harmonic transition-state theory on rev-vdW-DF2 run on AlH(CH2CHCH2)_ads → Al(CH2CHCH2)_ads + H_ads on aluminum-terminated Ni2Al3(10-11) (remark: this method missed its lab check on barriers) finished: log10 of the forward rate constant in s⁻¹ at 200 °C = 9.7, log10 of the forward rate constant in s⁻¹ at 300 °C = 10.3, log10 of the forward rate constant in s⁻¹ at 400 °C = 10.8, log10 of the reverse rate constant in s⁻¹ at 300 °C, per site at unit coverages = 10.9
RPBE ΔSCF on r2SCAN+rVV10 geometries run on p(2×2)-O/Ir(111) (0.25 ML, fcc hollow), C atom (bonded to H and 2 C; one of 3 alike) of intact adsorbed pyridine, coverage 0.98 per nm² (remark: not checked against measurements; at best metastable, as a reacted form is lower) finished: core-level C 1s binding-energy shift (relative to C bonded to H and 2 C in gaseous pyridine, a mean over 3 such atoms, after adding the adsorbate-free surface's work function) = -0.61 eV